Simulation summary

HgN2 in C2/m by DFT-r2SCAN (remark: without LO-TO splitting) → maximum zone-center phonon frequency (no LO-TO splitting) 2405 1/cm
Rh in Fm-3m, Mo substituting for Rh, 1 in 27 by PET-OMat-S (machine-learned potential) → ΔE_sub -1.24 eV
BaPbFeNbO6 in F-43m by PBEsol+DMFT → calculated band gap 2.74 eV
tetragonal Al2IrRu3Ta2 in P4mm, no. 99, Ta_Al^× defect (next to 8 Ru), 32-atom cell, chemical potentials of the pure elements by SOGGA11 (remark: doubtful: it includes the strain energy of another functional's geometry) → ΔE_f 1.38 eV